First-principles data

According to r2SCAN+rVV10, Gd2YO3ClF2 (P4/nmm) has a bulk modulus B0 of 110 GPa.
At the r2SCAN level, BaPdO₃ (barium palladium oxide) (P6₃/mmc, no. 194) shows a bulk modulus B0 of 116 GPa.
According to r2SCAN, Mg4InTe30O65 (R-3) (remark: the magnetic order is undecided) has a magnetization M of 0.01 μB/atom.
At the r2SCAN+rVV10 level, NiIn8Se7 (R3m) shows a formation enthalpy of -0.45 eV/atom.
According to r2SCAN, the Ba-Au-Zn compound BaAu₄Zn₆ (P6̄m2, no. 187) has a formation enthalpy of -0.36 eV/atom.
At the r2SCAN level, Mg4Sn5O14 (P-1) shows a G-modulus of 78 GPa and a Young's modulus of 199 GPa.
At the r2SCAN level, Hf9C2N8 (P-1) shows a V/N of 12.3 Å^3/atom.
At the G0W0 from r2SCAN level, SnGe₂O₆ (C2/c, no. 15) (start: r²SCAN) shows a minimum direct G0W0 band gap (r2SCAN starting point) of 5.46 eV and an Eg,dir − Eg (G0W0 on r2SCAN) of 0.14 eV.
At the RPBE level, Ti₄N₅ (titanium nitride) (P1̄, no. 2) (slab: large) shows a Cl adsorption energy (RPBE) of -0.85 eV.
According to r2SCAN, Ta₆Ir₇Ge₂As₅ (P1, no. 1) has a V/N of 18.6 Å^3/atom.
According to r2SCAN, the Mg-Pt-Zn compound MgPt₅Zn₂ (I4/mmm, no. 139) has a crystal density of 15.94 g cm⁻³, an energy above the convex hull of competing phases of 24 meV per atom, an atomisation energy per atom of 4.74 eV/atom and a density of states at the Fermi energy of 0.45 per eV per atom.
At the r2SCAN level, a (202̄1)-oriented surface of Mg-Be-Ga compound Mg₃BeGa₅ (P321, no. 150) shows a specific surface energy of 0.96 J m-2.
According to r2SCAN+rVV10, a (114)-oriented surface of Sm₅Ag₂Sb (samarium silver antimonide) (I4/mcm, no. 140) has a specific surface energy of 1.14 J m-2.
At the r2SCAN+rVV10 level, Ba₁₆OTe₁₅ (Im3̄m, no. 229) shows a magnetization M of 0.00 μB/atom.
At the r2SCAN level, the Hf-Mn-Rh compound HfMnRh₂ (Fm3̄m, no. 225) shows a formation enthalpy of -0.84 eV/atom.
According to r2SCAN, a (0001)-oriented surface of MoN₂ (molybdenum nitride) (P6̄m2, no. 187) has a WF of 6.73 eV.
At the LDA level, a (101̄1)-oriented surface of IrPd₁₁Au₄Sn₁₃Sb₃ (P3m1, no. 156) shows a specific surface energy of 1.13 J m-2.
According to r2SCAN, NiPtSi₃ (nickel platinum silicide) (P3̄m1, no. 164) has a V/N of 14.3 Å^3/atom.
At the r2SCAN level, calcite CaCO₃ (R3̄c, no. 167) shows a formation enthalpy of -2.43 eV/atom. When CaCO3 (R-3c) is measured, the formation enthalpy is -1207.6 kJ/mol, or -2.5032 eV/atom (298 K).
According to r2SCAN, rock salt BaO (Fm3̄m, no. 225) has a crystal density of 5.98 g cm⁻³, an energy above the convex hull of competing phases of -511 meV per atom and an atomisation energy per atom of 5.20 eV/atom. Measurements on it find a density of 5.992 g/cm³ (rock salt, 298 K, X-ray density) and a cohesive energy of 983 kJ/mol (298 K, standard enthalpy of atomisation).
At the r2SCAN level, a neutral V(Sc) center in Sc-Co compound Sc₁₇Co₁₅ (Fm3̄m, no. 225) (Sc-rich growth conditions) shows a defect formation energy of -0.32 eV.
At the r2SCAN level, Mn₂Al₃Si (manganese aluminum silicide) (C2, no. 5) shows a max. atomic moment of 2.50 μB, a spontaneous magnetization of 0.00 T, a modulus of the electron spin polarization P(EF) of 0.00 % and an energetic preference for ferromagnetism over the lowest-lying alternative ordering of -98 meV per magnetic atom.
At the r2SCAN level, the Pt-Cu-Ga compound PtCu₆Ga (Fm3̄m, no. 225) shows a formation enthalpy of -0.13 eV/atom.
According to r2SCAN, a (103)-oriented surface of ScHf₅Pd₁₆Si₇ (scandium hafnium palladium silicide) (I4mm, no. 107) has a specific surface energy of 1.85 J m-2.
At the r2SCAN level, Mg₉Zn₁₀SnTe₂₀ (magnesium zinc tin telluride) (I4̄, no. 82) shows a crystal density of 4.65 g cm⁻³, an energy above the convex hull of competing phases of 39 meV per atom and an atomisation energy per atom of 2.71 eV/atom.
According to r2SCAN, TiSi (titanium silicide) (P2₁3, no. 198) has a magnetization M of 0.00 μB/atom.
At the r2SCAN level, a (010)-oriented surface of ZnTaNbO₆ (zinc tantalum niobium oxide) (Pbcn, no. 60) shows an Ead (intact H₂, r2SCAN) of -0.06 eV.
At the r2SCAN level, Tl₃InZr₂O₁₀ (thallium indium zirconium oxide) (P1̄, no. 2) shows a magnetization M of 0.00 μB/atom.
At the HSEsol level, Ga13Al14Ge2As27 (R3) shows a calculated band gap of 1.24 eV.
According to r2SCAN, the Ir-Be-Al compound IrBe₄Al (F4̄3m, no. 216) has a bulk modulus B0 of 192 GPa.
According to r2SCAN, a (110)-oriented surface of Pa-Ir-Sn compound PaIrSn (F4̄3m, no. 216) has a specific surface energy of 1.45 J m-2.
According to r2SCAN+rVV10, YAgTe₂ (yttrium silver telluride) (P4̄2₁m, no. 113) has a formation enthalpy of -1.08 eV/atom.